{"formula": "Co-Pt-Al compound Co4PtAl5", "sg": "P4/mmm, tetragonal", "case": "+2.25% shear strain between [110] and [001]", "xc": "TASK", "density of states N(E) averaged over approximately EF ± 0.2 eV [states/eV per atom]": 0.268}
{"formula": "ordered Hf0.5Ti0.5S2", "sg": "P-3m1, trigonal", "case": "+2.4% biaxial strain in the (0001) plane", "xc": "PBEsol on HSE06 bands+SOC", "remark": "doubtful", "mean in-plane hole mobility at room temperature (plane of strain) [cm² V⁻¹ s⁻¹]": 13.46}
{"formula": "V-Ni-Pt-Pd compound V2NiPt2Pd", "sg": "Pmm2, orthorhombic", "xc": "SevenNet-0 (machine-learned potential)", "remark": "doubtful: it relaxed to a cell whose proportions differ from the given one's by over 8%", "transverse sound velocity vt of the polycrystalline aggregate [km s⁻¹]": 1.901, "elastic Debye temperature θD [K]": 267.1}
{"formula": "Lu3CuO6 (lutetium copper oxide)", "sg": "P-1, triclinic", "case": "+1% uniaxial strain along [100]", "xc": "HSE06", "distance from O to its farthest first-shell neighbor [Å]": 2.259, "average transverse strain [%]": -0.311}